First-principles data

AuAgPd (Imm2, #44)
functional: DFT (r2SCAN)
net moment: 0.00 μB per atom

NaSr23B8N24 (P4/mmm)
functional: DFT (r2SCAN)
remark: the magnetic order is undecided
net moment: 0.02 μB per atom

Pt2PdLa2Ba (Pnma, #62)
functional: r2SCAN+rVV10
net moment: 0.00 μB per atom

cubic Sr2Si (Fm-3m)
functional: hybrid DFT (HSE06)
net moment: 0.00 μB per atom

Zn2IrHf (Fm-3m, #225)
functional: DFT (r2SCAN)
net moment: 0.00 μB per atom

Y9C3O2NF6 (P1, #1)
functional: DFT (r2SCAN)
net moment: 0.00 μB per atom

Mg25Cs2Te26 (P-4m2, #115)
functional: r2SCAN+rVV10
net moment: 0.00 μB per atom

MgBeSn2P4 (I-4)
functional: DFT (r2SCAN)
net moment: 0.00 μB per atom

Ir3CoLu4 (Im-3m, #229)
functional: DFT (r2SCAN)
net moment: 0.00 μB per atom

Zr9Sn4N6 (R-3m)
functional: DFT (r2SCAN)
net moment: 0.00 μB per atom

Sc2CCl2 (R-3m)
functional: rev-vdW-DF2
net moment: 0.00 μB per atom

Pb2AuPd5 (P4/mmm, #123)
functional: DFT (r2SCAN)
net moment: 0.00 μB per atom

V4TiMg15O20 (P21/m, #11)
functional: r2SCAN+U
remark: the magnetic order is undecided
net moment: 0.05 μB per atom

FeTe (Cmme, #67)
functional: DFT (r2SCAN)
net moment: 0.00 μB per atom

Ru2TlO6 (Fd-3m, #227)
functional: DFT (r2SCAN)
net moment: 0.00 μB per atom

Li4PtAg3AuSn3 (P3m1)
functional: DFT (r2SCAN)
net moment: 0.00 μB per atom

NiCu10ZnGe4 (P21/m)
functional: hybrid DFT (HSE06)
net moment: 0.00 μB per atom

ZnNiMn3O8 (R-3m)
functional: r2SCAN+U
net moment: 0.54 μB per atom

B14C12N13 (P-3, #147)
functional: DFT (r2SCAN)
net moment: 0.00 μB per atom

BiAgS2 (R-3m, #166)
functional: r2SCAN+rVV10
net moment: 0.00 μB per atom

In2MgO4 (Imma, #74)
functional: DFT (r2SCAN)
net moment: 0.00 μB per atom

Ga2SiO3 (P4/n, #85)
functional: DFT (r2SCAN)
net moment: 0.00 μB per atom

RhZn2KSe4 (P-3m1, #164)
functional: hybrid DFT (HSE06)
net moment: 0.00 μB per atom

zinc-blende MgSe (F-43m)
functional: DFT (r2SCAN)
net moment: 0.00 μB per atom